| Formula | Case | Theory | Remark | Computed energy gap of the slab prior to the recoil event [eV] |
|---|---|---|---|---|
| Si(100)-(2×1), with one Cl on each dimer atom | recoil ejection of SiCl from the surface, kick 50° from the outward normal at a random open azimuth to the group SiCl as a whole, which has 3 Si-Si bonds to the surface and whose Si lies 1.94 Å below the highest atom, 1.18 nm² cell at 0 K | DFT (r2SCAN) | on a coarse k-mesh that may miss the band edges | 1.54 |
| AlN(0001) with 3/4 ML NH₂ and 1/4 ML NH₃ on the Al top layer | recoil ejection of Al(NH2) from the surface, Al(NH₂) launched as a whole along the outward normal, its Al having 3 bonds to surface N and lying 2.42 Å below the outermost atom, 1.00 nm² surface cell, T = 0 K | DFT (r2SCAN) | on a coarse k-mesh that may miss the band edges | 3.30 |